Simulation summary

Within rev-vdW-DF2, the CF3C(O)CC(CF3)O adsorbate on Ir(211) is found to have a smallest bond length between O of the adsorbate and Ir of the surface of 2.02 angstrom, a smallest bond length between C of the adsorbate and Ir of the surface of 2.00 angstrom, a maximum O–C bond distance in the adsorbate of 1.29 angstrom, a longest C-C bond length in the adsorbate of 1.54 angstrom and a maximum C–F bond distance in the adsorbate of 1.36 angstrom.